Q: What does DFT (PBEsol) give for C15 V2Zr?
A: The DOS near E_F (about ±0.2 eV) is 1.871 states/eV per atom.

Q: What does SevenNet-l3i5 (machine-learned potential) give for rhombohedral Ag6YEr (R-3m, no. 166) (remark: without LO-TO splitting)?
A: The maximum zone-center phonon frequency (no LO-TO splitting) is 151 cm^-1.

Q: What does PBE+D4 give for monoclinic Cu7AuO4 (C2/m, no. 12) (remark: doubtful: the gap is so narrow that the bands may be inverted)?
A: The hole effective mass m_h* harmonically averaged over directions is 0.530 mₑ.

Task: estimate the DFT (PBEsol) result for monoclinic NiPdPt2Si4 (Pm, no. 6) (+2% biaxial strain in the (001) plane).
Answer: a 5.550 Å, lattice parameter b 3.579 Å, c-axis lattice parameter 5.773 Å, mass density 9.668 g cm⁻³, ⟨d_NN⟩ 2.377 Å and shortest Si nearest-neighbour distance 2.342 Å

Q: What does DFT (PBE) give for tetragonal MnCuKS2 (I-4m2, no. 119)?
A: The maximum site-projected spin moment is 3.961 μ_B.

Task: estimate the PET-MAD-S 1.6 (machine-learned potential) result for tetragonal Ga3Ta (I4/mmm, no. 139).
Answer: ΔE_f -0.21 eV atom⁻¹

Q: What does DFT (PBEsol) give for hexagonal Ti2SiGe (P-6m2, no. 187) (-1.6% biaxial strain in the (0001) plane)?
A: The calculated bandgap energy is 0.00 eV.

Task: estimate the DFT (PBEsol) result for trigonal AlCuPt (P3m1, no. 156) (on the lattice of CoCuAl).
Answer: ρ_0 × λ (∥ c) 6.741 10⁻¹⁶ Ω m²

Q: What does DFT (PBEsol) give for monoclinic Ni2TiCoGe4 (Pm, no. 6)?
A: The a is 5.463 Å, the lattice parameter b is 3.584 Å, the c-axis lattice parameter is 5.735 Å, the mass density is 7.614 g cm⁻³, the ⟨d_NN⟩ is 2.378 Å and the conventional unit cell angle β is 90.83 °.

Q: What does SevenNet-l3i5 (machine-learned potential) give for trigonal BiSnCuAu (P3m1, no. 156) (-2% biaxial strain in the (11-20) plane)?
A: The min. optical phonon freq. at Γ (imag. as negative) is 48.61 cm^-1.

Q: What does DFT (PBE) give for trigonal FeCrAs2 (P-3m1, no. 164) (+0.5% biaxial strain in the (0001) plane)?
A: The a is 3.661 Å, the c-axis lattice parameter is 5.213 Å, the mass density is 7.072 g cm⁻³, the ⟨d_NN⟩ is 2.454 Å, the shortest As nearest-neighbour distance is 2.422 Å and the longest As–X distance (X = first-shell neighbor) is 2.548 Å.

Q: What does DFT (PBEsol) give for monoclinic Ru2GeSi (P2_1, no. 4) (+1.5% biaxial strain in the (001) plane, other dimensions held)?
A: The E(ε) − E(0) is 8.377 meV/atom and the average in-plane normal stress (+ tensile, − compressive) is 6.352 GPa.

Q: What does DFT (r2SCAN) give for orthorhombic AlCuRuW (Pmmm, no. 47) (at 2.5 GPa)?
A: The a is 2.961 Å, the lattice parameter b is 4.301 Å, the c-axis lattice parameter is 4.335 Å, the mass density is 11.29 g cm⁻³, the ⟨d_NN⟩ is 2.611 Å and the shortest Al nearest-neighbour distance is 2.611 Å.

In the lab, unstrained B (β-rhombohedral, R-3m) shows a hole mass of 1.8 m_e.
Q: What does DFT (r2SCAN) give for α-B (-0.8% biaxial strain in the (10-10) plane)?
A: The hole effective mass m_h* harmonically averaged over directions is 0.259 mₑ.

Q: What does hybrid DFT (HSE06) give for β-Ge3N4 (P6_3/m, no. 176) (+2.4% biaxial strain in the (0001) plane)?
A: The calculated lowest direct band-gap energy E_dir is 2.900 eV.

Task: estimate the DFT (r2SCAN) result for tetragonal W6Ta (I4/mmm, no. 139) (+1.5% biaxial strain in the (001) plane, other dimensions held) (remark: doubtful).
Answer: DOS near E_F (about ±0.2 eV) 0.334 states/eV per atom

Task: estimate the GLLB-SC result for rhombohedral KO3Br (R3m, no. 160) (-3% biaxial strain in the (0001) plane, other dimensions held).
Answer: hole effective mass m_h* harmonically averaged over directions 1.091 mₑ

Task: estimate the hybrid DFT (HSE06) result for orthorhombic Mo2O3S3 (Cmm2, no. 35).
Answer: calculated bandgap energy 0.00 eV

Q: What does DFT (PBEsol) give for Y2ScInN4 (C2/m) (+1.2% uniaxial strain along [001])?
A: The static dielectric constant κ is 51.6.

Task: estimate the DFT (PBEsol) result for trigonal ZrSi3C2Ge2 (P3m1, no. 156) (at 5 GPa).
Answer: DOS near E_F (about ±0.2 eV) 0.319 states/eV per atom

Q: What does PBE0@PBE give for a sheet of WMoTe4?
A: The calculated lowest direct band-gap energy E_dir is 2.335 eV.

Task: estimate the DFT-LDA result for a freestanding sheet of Sb2SeTe2.
Answer: min. optical phonon freq. at Γ (imag. as negative) 52.69 cm^-1

Q: What does SevenNet-0 (machine-learned potential) give for cubic VNb3C4 (Pm-3m, no. 221)?
A: The polycrystalline P-wave velocity is 8.231 km s⁻¹, the polycrystalline shear wave velocity is 4.146 km s⁻¹ and the elastic-constant Debye temperature T_D is 623.1 K.

Q: What does DFT (PBE) give for orthorhombic CuZnMg (Imma, no. 74) (+1.2% uniaxial strain along [100])?
A: The volume per atom is 15.5 Å3/atom.